Calculated properties

r2SCAN run on Ag2Cr2GeS6 [C2/m] finished: Pugh ratio (K/G) = 2.46, longitudinal sound velocity = 3.87 km s⁻¹, shear wave velocity = 1.99 km s⁻¹, mean sound speed = 2.23 km s⁻¹, characteristic Debye temperature Θ = 241 K, theoretical minimum κ_L = 0.58 W/mK
r2SCAN run on CaNi2Ge [P63/mmc] (remark: metallic, and in good metals electrons carry most of the heat) finished: Pugh ratio (K/G) = 2.02, longitudinal sound velocity = 4.99 km s⁻¹, shear wave velocity = 2.72 km s⁻¹, mean sound speed = 3.04 km s⁻¹, characteristic Debye temperature Θ = 349 K, theoretical minimum κ_L = 0.86 W/mK